- Si0.867Ir0.133C [F-43m, cubic], random solid solution: DFT-r2SCAN mixing enthalpy ΔH_mix 149.1 meV/atom, symmetric Margules parameter W 2.581 eV per shared site, density ρ 4.82 g/cm³, excess volume over the linear Vegard interpolation between end members 1.0 %
- AgCuZnSnS4 [I-42m, tetragonal], random solid solution: DFT-r2SCAN mixing enthalpy ΔH_mix 9.4 meV/atom, symmetric Margules parameter W 0.150 eV per shared site, density ρ 4.71 g/cm³, excess volume over the linear Vegard interpolation between end members -0.2 %